First-principles data

transition-state theory on r²SCAN+rVV10 gives HfCl4 adsorbed on (101) face of α-cristobalite (SiO2) bearing 4.9 single silanol groups per square nanometer (1.63 nm² periodic slab model) (remark: not checked against measurements) an Arrhenius activation energy of molecular desorption at 250 °C of 1.10 eV, a log10 of the pre-exponential factor for molecular desorption in s⁻¹ at 250 °C of 17.9, a 150 °C rate constant for desorption as the intact molecule, as log10(k/s⁻¹) of 4.8, a 250 °C rate constant for desorption as the intact molecule, as log10(k/s⁻¹) of 7.3, a 350 °C rate constant for desorption as the intact molecule, as log10(k/s⁻¹) of 9.0 and a 450 °C rate constant for desorption as the intact molecule, as log10(k/s⁻¹) of 10.2.
transition-state theory on rev-vdW-DF2//r²SCAN+rVV10 gives (cyclopentadienyl)tris(dimethylamido)hafnium adsorbed on a full inhibitor layer of pivalic acid (bound by tBuCOOH + NH2* → C5H9O2* + NH3; 3.4 per nm²), less one molecule per cell, on amorphous Si3N4 film surface with NH2 and NH site densities of 4.3 and 4.3 nm⁻², respectively (1.16 nm² periodic slab model) (remark: not checked against measurements; one patch of a glass that a learned potential made; the slab has a lower form; with estimated vibrations) an Arrhenius activation energy of molecular desorption at 250 °C of 0.65 eV, a 150 °C rate constant for desorption as the intact molecule, as log10(k/s⁻¹) of 11.3 and a 250 °C rate constant for desorption as the intact molecule, as log10(k/s⁻¹) of 12.8.
transition-state theory on optB88-vdW//r²SCAN+rVV10 gives tricarbonyl(trimethylenemethane)ruthenium adsorbed on a full inhibitor layer of aniline (bound by aniline → C6H6N* + ½ H2; 1.9 per nm²), less one molecule per cell, on bare Ru(0001) (1.57 nm² cell) (remark: not checked against measurements; with estimated vibrations) an Arrhenius activation energy of molecular desorption at 250 °C of 3.21 eV, a 150 °C rate constant for desorption as the intact molecule, as log10(k/s⁻¹) of -20.0, a 250 °C rate constant for desorption as the intact molecule, as log10(k/s⁻¹) of -12.7 and a 350 °C rate constant for desorption as the intact molecule, as log10(k/s⁻¹) of -7.8.
transition-state theory on r²SCAN+rVV10 predicts that bis(cyclopentadienyl)ruthenium adsorbed on a full inhibitor layer of acetic acid (bound by AcOH → C2H3O2* + ½ H2; 5.6 per nm²) on bare (100) face of TiN (1.78 nm² periodic slab model) (remark: not checked against measurements; with estimated vibrations) has an Arrhenius activation energy of molecular desorption at 250 °C of 0.43 eV, a log10 of the pre-exponential factor for molecular desorption in s⁻¹ at 250 °C of 16.3, a 150 °C rate constant for desorption as the intact molecule, as log10(k/s⁻¹) of 11.1, a 250 °C rate constant for desorption as the intact molecule, as log10(k/s⁻¹) of 12.1 and a 350 °C rate constant for desorption as the intact molecule, as log10(k/s⁻¹) of 12.8.
transition-state theory on optB88-vdW//r²SCAN+rVV10 predicts that SiH3(NSi2H6) adsorbed on W(110) (clean surface) (1.13 nm² periodic slab model) (remark: not checked against measurements) has an Arrhenius activation energy of molecular desorption at 250 °C of 5.49 eV, a 150 °C rate constant for desorption as the intact molecule, as log10(k/s⁻¹) of -43.9, a 250 °C rate constant for desorption as the intact molecule, as log10(k/s⁻¹) of -31.4, a 350 °C rate constant for desorption as the intact molecule, as log10(k/s⁻¹) of -22.9 and a 450 °C rate constant for desorption as the intact molecule, as log10(k/s⁻¹) of -16.8.
transition-state theory on rev-vdW-DF2//r²SCAN+rVV10 predicts that dicarbonyl(cyclopentadienyl)(ethyl)ruthenium adsorbed on amorphous Al2O3 film surface with an areal OH density of 7.2/nm² (1.11 nm² periodic slab model) (remark: not checked against measurements; includes a surface proton's move; one patch of a glass that a learned potential made; the slab has a lower form) has an Arrhenius activation energy of molecular desorption at 250 °C of 0.70 eV, a 150 °C rate constant for desorption as the intact molecule, as log10(k/s⁻¹) of 10.1, a 250 °C rate constant for desorption as the intact molecule, as log10(k/s⁻¹) of 11.7 and a 350 °C rate constant for desorption as the intact molecule, as log10(k/s⁻¹) of 12.8.